Calculated properties

r²SCAN predicts that an In atom (bonded to 7 O; to 6 O without the defect; 2.65 Å from the defect) at interstitial H (charge +1; as a hydroxyl; nearest metals Ga at 2.3 Å, In at 2.7 Å, Ga at 3.1 Å, In at 3.3 Å and Ga at 3.3 Å) in amorphous ternary oxide containing indium and gallium in a mole ratio of 1 to 2 (remark: such values missed their lab check, which had only other elements; a learned potential made the glass) has a ¹¹⁵In C_Q of 239 MHz and an EFG asymmetry parameter η of 0.73.